First-principles data

| Crystal | Space group | Method | Result |
|---|---|---|---|
| Nb5VSb2 | P-4m2 | r²SCAN | real part of the relative permittivity at 633 nm 4.1; imaginary part of the dielectric function at 633 nm 31 |
| Ba3U2SnS9 | P-3m1 | r2SCAN+rVV10 | calculated lowest direct bandgap 0.61 eV; calculated Eg^SOC 0.40 eV |